First-principles data

unsupported 8-cation-layer ZrO2 (110) slab cleaved from the monoclinic P21/c phase, uncovered surfaces, 1×2 periodic cell
functional: one-shot HSE06 on r2SCAN+rVV10 orbitals and geometries
remark: not checked against measurements; the k-mesh can miss a band edge
electron affinity (from the bulk band edge, mean of both faces): 1.50 eV

sapphire (Al2O3), H_i-Mg_Al associate, energetically preferred configuration in each charge state
functional: DFT-HSE06
remark: the pair may not be bound; not checked against measurements
transition level above the valence band top at a hydrostatic volume change of -1.5% (0/-2): 6.081 eV
transition level above the valence band top at a hydrostatic volume change of +1.5% (0/-2): 5.976 eV
transition level above the valence band top at -2% biaxial strain in the (001) plane (0/-2): 6.222 eV
transition level above the valence band top at +2% biaxial strain in the (001) plane (0/-2): 5.627 eV
transition level above the valence band top at -1% strain under uniaxial stress along [100] in the most favourable orientation (0/-2): 6.062 eV
transition level above the valence band top at +1% strain under uniaxial stress along [100] in the most favourable orientation (0/-2): 5.961 eV

W single atom on free-standing 1L 1H-MoS2 with an opposite-face S divacancy at minimum separation, at 6% biaxial tensile strain, adsorbed state, 79-atom supercell of the sheet
functional: HSE06+rVV10 on r2SCAN+rVV10 geometries
highest filled level relative to the vacuum (on the atom's side): -5.80 eV
lowest empty level relative to the vacuum (on the atom's side): -5.26 eV

β-phase Si3N4 (0001) surface with areal densities of 6.0 NH2/nm² and 6.0 NH/nm², band of the rock of CH3 bonded to C (mixed with the C-C stretch of CH2 bonded to C and Si; C-C stretch of CH3 bonded to C; the lower in wavenumber of 2 such; one mode per cell) at the reacting site after the step N-H* + Si(nPr)Cl3 → N-Si(nPr)Cl2* + HCl, slab model with a cell area of 1.5 nm²
functional: rev-vdW-DF2
remark: not checked against measurements; the product may have lower forms
infrared intensity (per cell, field normal to the surface): 0.0 km/mol